Computed values

Crystal & System & Method & Remark & Result \\
\hline
α-cristobalite SiO2(101) with 4.9 single silanols per nm² & band of the Si-I stretch of I bonded to Si (mixed with the skeletal bend at SiH2 bonded to I and O; one mode per cell) at the reacting site after the step O-H* + SiH2I2 → O-SiH2I* + HI, 1.6 nm² cell & PBEsol & the product may have lower forms & avg. bond length (stretching bonds) 2.470 Å \\
Si(110) slab with H atoms on the remaining surface sites & band of the Ge-H stretch of GeH3 bonded to Ge (one mode per cell) at the reacting site before the step GeH3* → GeH* + H2(g) (at two bonded surface atoms (Ge-GeH3 and Ge-H)), 1.3 nm² surface cell & r2SCAN+rVV10 & - & avg. bond length (stretching bonds) 1.524 Å; Cartesian harmonic force constant k coupling the two atoms along their bond 16.1 eV/Å² \\